r2SCAN and HSE06 run on Cu2AsPO7 (space group Cm) finished: effective e_33 along the optimum direction = 0.28 C/m², largest longitudinal piezoelectric charge coefficient = 3.7 pC/N, maximum piezoelectric strain constant in shear = 10.0 pC/N, absolute hydrostatic piezoelectric constant d_h = 5.2 pC/N, maximum g_33 over all directions = 46.0 mV m/N, (k_t²)_max = 1.0 %